DFT results

| formula | symmetry | case | functional | remark | γ_surf [J m⁻²] |
|---|---|---|---|---|---|
| AuCu2In4 | C2/m | (100) surface, 3.6 Å film | mBEEF | doubtful: it includes the strain energy of another functional's geometry | 0.77 |